First-principles data

DFT-HSE06 predicts that the Zr<sub>Hf</sub>-N<sub>i</sub> complex in baddeleyite-type HfO<sub>2</sub> (charge +2, spin 1/2, about C1 symmetry, nucleus: Hf with 7 O at 2.03 to 2.43 Å, 3.28 Å from the atom with the most spin) has a site spin magnetisation (Voronoi-cell integration) of 0.007 electrons, a net p-electron spin within the atom's projector augmented-wave sphere of 0.001 electrons and a d-projected spin magnetization within the atom's PAW sphere of 0.005 electrons. rev-vdW-DF2 gives the band of the O-H stretch of weakly hydrogen-bonded OH bonded to Si (the highest in wavenumber of 3 such; one mode per cell) at the reacting site after the step O-H* + HfCp2Cl2 → O-Hf(C5H5)2Cl* + HCl on (101) surface of α-cristobalite SiO<sub>2</sub> with 4.9 Q³ silanols/nm² (slab model with a cell area of 1.6 nm²) (remark: such values missed their lab check in r2SCAN+rVV10; the product may have lower forms) a wave number (harmonic) of 3661 cm⁻¹.